Calculated properties

DFT-PBEsol gives Ga3SiCP3 [No. 6] a compression modulus of 104 GPa.

mTASK gives Zr3Pd2In [No. 123] a computed band gap Eg of 0.00 eV.

hybrid DFT (HSE06) predicts that Y4NbN5 [No. 79] has a computed band gap Eg of 0.00 eV.

hybrid DFT (HSE06) predicts that Na2TcI6 [No. 148] (remark: doubtful: the cells may be in different spin or electronic states, so their differences needn't come from the stated change) has a D(E) averaged from about 0.4 eV below to about 0.4 eV above EF of 0.616 states/eV per atom.

r2SCAN+rVV10+SOC predicts that Zr6V5BiC2 [No. 8] (two solute atoms near each other) (remark: doubtful: the cells may differ in a second way, such as a distortion that only some of them made, so their differences needn't come from the stated change) has a D(E) averaged from about 0.4 eV below to about 0.4 eV above EF of 0.965 states/eV per atom.

DFT (r2SCAN) gives Ag3In7Sn2 [P3m1] a D(E) averaged from about 0.4 eV below to about 0.4 eV above EF of 0.367 states/eV per atom.

vdW-DF2 gives a neutral In vacancy in La3RhPt2In3 [P31m] (27-atom cell) a D(E) averaged from about 0.4 eV below to about 0.4 eV above EF of 0.738 states/eV per atom.

DFT-PBEsol gives Zr substituting for Y in YCu2O4 [I41/a] (1 in 4) a D(E) averaged from about 0.4 eV below to about 0.4 eV above EF of 0.388 states/eV per atom, a spin polarisation in the vicinity of the Fermi level of 22.02 %, a total magnetic moment per cell of 4.382 μ_B and a largest local magnetic moment (spin contribution) of 0.354 μ_B.